Computed values

Within DFT (r2SCAN), O6 Rb1 Tl1 V2 [C2/c] is found to have a formation energy relative to the convex hull of 20 meV/atom, an energy of cohesion of 5.23 eV per atom, a density ρ of 4.43 g cm⁻³ and a spin-orbit-corrected formation energy per atom of -2.289 eV per atom.